DFT results

Crystal  Symmetry  System  Theory  Result
monoclinic Zn2NiSeO6  C2/c, monoclinic  at 300 K  r2SCAN+U  κ_ph ∥ a 8.9 W m⁻¹ K⁻¹; LTC along the b-axis 12 W m⁻¹ K⁻¹; κ_lat (c axis) 13 W m⁻¹ K⁻¹
orthorhombic Rb2PtTe2  Immm, orthorhombic  conduction electrons  HSE06 + spin-orbit coupling  thermopower at 300 K for a doping level of 1e+18 cm⁻³ -574 μV/K; thermopower at 300 K for a doping level of 1e+19 cm⁻³ -377 μV/K; thermopower at 300 K for a doping level of 1e+20 cm⁻³ -188 μV/K; thermopower at 300 K for a doping level of 1e+21 cm⁻³ -39 μV/K
ZnGa2Te3Se  P1  -  r2SCAN + spin-orbit coupling  intrinsic thermopower at 600 K -411 μV/K; intrinsic thermopower at 900 K -289 μV/K
monoclinic scandium(III) selenide (Sc2Se3)  C2/m, monoclinic  -  HSE06 + spin-orbit coupling  intrinsic Seebeck coefficient at 600 K with DOS scattering 258 μV/K; intrinsic Seebeck coefficient at 900 K with DOS scattering 182 μV/K
orthorhombic BaCaCdSb2  Cmc21, orthorhombic  at 600 K  r2SCAN+rVV10  κ_lat 0.86 W m⁻¹ K⁻¹; lattice thermal conductivity κ_pure of isotopically pure material 0.86 W m⁻¹ K⁻¹; lattice thermal conductivity at a grain size of 100 nm 0.71 W m⁻¹ K⁻¹; lattice thermal diffusivity (D_lat) 0.69 mm²/s; isochoric heat capacity Cv 1.25 MJ/(m³ K); heat-capacity-weighted anharmonic linewidth (% of frequency) 3.8
RuSn2  I4/mcm  -  PBEsol + spin-orbit coupling  plasma frequency 5.3 eV; ⟨v_F²⟩^(1/2) 0.59 ×10⁶ m/s; density of states at the Fermi level for both spins 0.59 per eV per atom; electron–phonon coupling constant λ 0.60; transport electron-phonon coupling constant 0.57; median phonon energy weighted by α_tr²F(ω)/ω 10 meV
orthorhombic bismuth scandate (BiScO3)  Pnma, orthorhombic  at 300 K  r²SCAN  κ_ph ∥ a 2.7 W m⁻¹ K⁻¹; LTC along the b-axis 2.7 W m⁻¹ K⁻¹; κ_lat (c axis) 2.8 W m⁻¹ K⁻¹
rhombohedral Al3O3N  R-3m, rhombohedral  -  r²SCAN  average phonon frequency of the Al atoms 431 cm-1; average phonon frequency of the O atoms 513 cm-1; average phonon frequency of the N atoms 671 cm-1